compound  symmetry  case  functional  remark  substitution energy [eV]
Zn3Ni2Sr  P6/mmm  Pd_{Ni}, 1/12 substitution  r²SCAN  -  -0.9
Rb2N3I  P4/mbm  Ge_{N} (5-fold site), 1/12 substitution  WC  doubtful: it includes the strain energy of another functional's geometry  2.9
RhPd3As8  R-3  In substituting for Pd, 1 in 6  GGA-PBEsol  -  1.6
GaPt2Ca2  P-1  Li_{Ga}, 1/6 substitution  GGA-PBEsol  -  1.1
AuLiP2  Cc  Cu_{Au}, 1/10 substitution  r2SCAN+SOC  doubtful: it includes the strain energy of another functional's geometry  0.6
ilmenite-type ZnSnO3  R-3  Be substituting for Zn, 1 in 8  GGA-PBEsol  -  -1.3
Al9Cu2Ag2Ni2  P3m1  Fe_{Cu} (site 2 of 2), 1/6 substitution  MACE-MPA-0 (machine-learned potential)  -  -0.3
AuSrAs  P6_3/mmc  Se_{As}, 1/8 substitution  PET-OMat-S (machine-learned potential)  -  -0.3
InZnLa  P6_3mc  Mg_{Zn}, 1/8 substitution  GGA-PBEsol  -  0.4
K3H2GeNO3  P-1  In_{Ge}, 1/4 substitution  SevenNet-l3i5 (machine-learned potential)  -  3.1
V2HfO7  Pa-3  C_{O} (next to 2 V), 1/28 substitution  r2SCAN+D3(BJ)-ATM  -  7.6
Cd5MgSeTe5  Pm  P_{Te} (site 1 of 5), 1/10 substitution  r2SCAN+D4+SOC  doubtful: it includes the strain energy of another functional's geometry  1.6